DFT results

Crystal & Space group & Method & Formation energy referenced to the Amm2 phases of GaAl$_{3}$As$_{4}$ and InAl$_{3}$As$_{4}$ [meV per atom] \\
\hline
InGaAl6As8 & Imm2 & PET-OMAD-S (machine-learned potential) & 1.410 \\